clean (111) surface of copper, Nb atom (bonded to 5 F, and to Cu of the surface) of intact adsorbed NbF5, adsorbate coverage of 1.14 per nm² by RPBE ΔSCF on r2SCAN+rVV10 geometries (remark: not checked against measurements; less sure for a transition metal in a compound) => work-function-corrected Nb 3d5/2 binding energy shift vs. Nb with 5 bonded F neighbours in NbF<sub>5</sub> vapour (Φ of the adsorbate-free surface added) -5.03 eV